{"formula": "Hf1 Se6 Sn2", "sg": "R-3", "xc": "rVV10", "remark": "doubtful: it relaxed to a cell whose proportions differ from the given one's by over 8%", "atomic volume [Å³/atom]": 26.9}